When ScBr2I (C2/m) ((001) plane strained biaxially by +2.4%) is calculated with HSE06+D3, the a-axis lattice constant is 6.929 Å, the lattice parameter b is 12.56 Å, the unit cell dimension c is 6.927 Å, the volumetric mass density is 3.815 g/cm^3, the avg. NN distance r_NN is 2.722 Å and the shortest center-to-vertex distance in the I coordination polyhedron is 2.896 Å.